Calculated properties

AlCuMg2S4 (#121) was studied in HSE06, where its volume equals 21 Å³ per atom.
Within WC, Co2NiTi (#123) is found to have a theoretical band gap of 0.0 eV.
Sn2CaTe3 (#164) ((0001) plane strained biaxially by +1%) was studied in HSE06, where its volume equals 33 Å³ per atom.
Within vdW-DF-C09, SnSe (#11) (uniaxial [100] strain of -2%) is found to have a hole mass (harmonic mean over directions) of 0.108 m_e. In experiments on unstrained SnSe (orthorhombic, distorted NaCl, Pnma), the hole mass is 0.15 m_e.
PtCrHf2 (#123) was studied in r2SCAN, where its magnetic moment equals 0.2 μB per atom.
TaNb2VSi4 (#47) (at p = 12 GPa) was studied in vdW-DF-cx, where its density of states within about 0.2 eV of the Fermi level equals 0.550 states/eV per atom.
Ga2AlMn3Sc6C3 (#12) was studied in r2SCAN, where its shortest distance from C to its first shell of neighbours equals 1.842 Å and its longest distance from C to its first shell of neighbours equals 1.848 Å.
Ta8NbV5 (Pm) was studied in MACE-MPA-0 (machine-learned potential), where its volume equals 17 Å³ per atom.
O3-NaCoO2 (R-3m) (+1% uniaxial strain along [1-100]) was studied in PBEsol, where its lowest optical phonon at the zone centre (negative if imaginary) equals 196.2 cm⁻¹.
Within rev-vdW-DF2, CS2 (#205) ((001) plane strained biaxially by -1.6%) is found to have an energy relative to the unstrained cell of 0.509 meV/atom and a mean in-plane stress, positive in tension of -0.104 GPa.
Within evGW0@r2SCAN, Bi2Na2O2SSe (#99) is found to have a theoretical band gap of 2.0 eV.
Within HSE06, YBiO2Te (P21/m) is found to have an onset of strong absorption (10 per μm) of 3.164 eV, a reflectance at 589 nm of 27.87 %, a refractive index at 589 nm of 3.237, an extinction coefficient at 589 nm of 0.000, a refractive index at 193 nm of 1.751 and an extinction coefficient at 193 nm of 1.830.